Simulation summary

We ran HSE06 on elpasolite K2NaFeF6 and found that its maximum atom-resolved spin moment is 4.344 Bohr magnetons.

We ran rev-vdW-DF2 on B1 lead(II) selenide and found that its computed smallest valence-to-conduction band gap at the same k-point is 0.341 eV. When it is measured, the smallest direct gap is 0.29 eV (rocksalt, 300 K, direct).

When HfTa2Nb2N5 [I4mm] is calculated with PBEsol, the a-axis lattice constant is 3.097 Å, the length of lattice vector c is 22.32 Å, the mass density is 12.35 g/cc and the average nearest-neighbor distance is 2.180 Å.

We ran r2SCAN on AlCu [R-3m] and found that its D(E) averaged from about 0.2 eV below to about 0.2 eV above EF is 0.310 states/eV per atom and its mean Fermi velocity ⟨vF⟩ is 9.450 10⁵ m/s.

We ran SevenNet-l3i5 (machine-learned potential) on Ba2InNbO6 (barium indium niobate) [P4/mmm] ((001)-plane biaxial strain: +1%) and found that its lowest ω_opt(Γ) (< 0 if imaginary) is -252.0 1/cm.

We ran PBE on Bi2FeAlO6 [C2/m] and found that its computed band gap Eg is 0.00 eV.

When Heusler MnNi2Sn [Fm-3m] is calculated with PBEsol, the D(E) averaged from about 0.2 eV below to about 0.2 eV above EF is 0.659 states/eV per atom, the mean Fermi velocity ⟨vF⟩ is 4.404 10⁵ m/s, the spin polarisation in the vicinity of the Fermi level is -28.25 % and the maximum atom-resolved spin moment is 3.452 Bohr magnetons.

We ran SevenNet-0 (machine-learned potential) on CdMg4S5 [R3m] and found that its formation energy from the elements is -1.26 eV per atom.

We ran PBEsol on Cr3O [P-31c] (uniaxial strain ∥ [0001]: +2.4%, transverse dimensions constant) and found that its average nearest-neighbor distance is 2.000 Å, its smallest first-neighbour distance of oxygen is 1.997 Å and its maximum first-shell O–neighbour separation r_max is 2.018 Å.

When TaNb2Mo3Co7 [R3m] is calculated with PBEsol, the formation energy from the elements is -0.16 eV per atom.

We ran PBEsol on MgZnTe2 [P3m1] ((0001)-plane biaxial strain: -2.4%) and found that its a-axis lattice constant is 4.290 Å, its length of lattice vector c is 22.26 Å, its mass density is 4.843 g/cc, its average nearest-neighbor distance is 2.658 Å, its smallest first-neighbour distance of magnesium is 2.716 Å and its maximum first-shell Mg–neighbour separation r_max is 2.789 Å.

We ran r2SCAN+D3(BJ) on Hf3ZrSe8 [C2/m] ((100)-plane biaxial strain: +2%) and found that its maximum first-shell Hf–neighbour separation r_max is 2.682 Å and its out-of-plane strain normal to (100) is -0.930 %.